First-principles data

Within rev-vdW-DF2, Mn_4 cluster on monolayer WS2 (most favorable adsorption geometry found, cluster unreacted with the surface) (remark: the same calculation in r2SCAN+rVV10 missed its lab check; rests on an intact structure that is metastable against reacting with the surface) is found to have a ΔE of fission into supported clusters of size 2 and 2 of 2.52 eV. the surface reaction cyclo[CH(SiI)CHCHCHCH](ads) → cyclo[CH(Si)CHCHCHCH](ads) + I(ads) on tetragonal MoSi2(112) (Si termination) was studied in harmonic transition-state theory on RPBE//rev-vdW-DF2 (remark: close to its periodic image, so may depend on the cell's size; the saddle is mainly another motion than the bond's breaking), where its log₁₀ of the forward rate constant kf (s⁻¹) at 200 °C equals 7.6, its log₁₀ of the forward rate constant kf (s⁻¹) at 300 °C equals 8.6, its log₁₀ of the forward rate constant kf (s⁻¹) at 400 °C equals 9.4 and its log10 of the reverse rate coefficient in s⁻¹ per surface site at 300 °C, for unit coverages of the reacting species equals 6.2. Fe on Hf's site in monoclinic HfO2 (P21/c) (charge +1, spin 5/2, about C1 symmetry, nucleus: O with 1 Fe at 1.98 Å and 3 Hf at 2.18 to 2.46 Å, 1.98 Å from the atom with the most spin) was studied in DD-PBE0 on HSE06 geometries, where its ¹⁷O Fermi contact term equals -3.95 MHz, its anisotropic ¹⁷O hyperfine coupling constant b (A∥ = a + 2b) equals 1.54 MHz, its ¹⁷O quadrupole coupling constant equals -4.22 MHz and its spin density integrated over the atom's Voronoi cell equals 0.024 electrons. Within r2SCAN+rVV10, a bilayer of H-MoSTe (Te-Mo-S from the bottom) on WSe2 in AbA AcA stacking (atomic planes listed from the bottom, A/B/C for anions, layers strained to share one in-plane unit cell) (remark: not checked against measurements) is found to have a relative stacking energy (AbA BaB set to zero) of 74.29 meV per unit cell, an interlayer distance between facing atomic planes of 4.028 Å and an electrostatic potential of the top vacuum region relative to the bottom one of -1479.1 mV. Within TASK, an N dangling bond (backed by three Ga) near the interface of SiO2 on the polar faces of GaN (1.1 Å into the GaN from interface 2, the N face, (000-1), of GaN against SiO2) (remark: one site in one model; one charge is only metastable; the same calculation in HSE06 failed its lab check on Si and SiC) is found to have an Et − Ev (+1/0), GaN of -0.84 eV. Within HSE06 on r2SCAN geometries, an O atom (neighbours Ga at 1.91 Å (which has 4 O), Zn at 2.00 Å (4 O), In at 2.20 Å (6 O), In at 2.30 Å (4 O); 3.32 Å from the defect) at an O vacancy holding one H (charge 0; as H on metal; the missing O was bonded to 2 In and 2 Zn; nearest metals In at 1.9 Å, Zn at 2.0 Å, Zn at 2.2 Å, In at 2.7 Å and Zn at 3.5 Å) in amorphous multicomponent oxide with In, Ga and Zn cations in a mole ratio of 1:1:2 (remark: a learned potential made the glass; this form is never the stable one in HSE06) is found to have a s-projected atomic spin population (PAW sphere) of 0.006 electrons and a spin-up minus spin-down p occupancy of the atom's PAW sphere of 0.037 electrons. Within optB88-vdW//rev-vdW-DF2, scission of surface-bound Sc(CH3)Br2 into surface-bound ScBr2 and CH3 on the Al/Sc termination of Al3Sc(111) (remark: the same calculation in rev-vdW-DF2 missed its lab check) is found to have an Ea from the adsorbed reactant of 0.63 eV. the aqueous cleavage of the Ge-N bond of Ge(OH)3-NHGeH3 (a cluster model of germanium oxynitride) by OH⁻ (with 3 extra explicit water molecules and 1 M etchant, via an associative route) was studied in ωB97M-V/C-PCM//B3LYP-D4 (remark: this method missed its lab check), where its relative free energy ΔG of the adduct INT3 at 25 °C with the separated reactants as reference equals 9.1 kJ/mol, its fourth transition-state free energy with respect to infinitely separated reactants (germanium–nitrogen bond cleavage, 25 °C) equals 19.7 kJ/mol and its ΔG of the product complex vs. separated reactants (25 °C) equals -7.9 kJ/mol.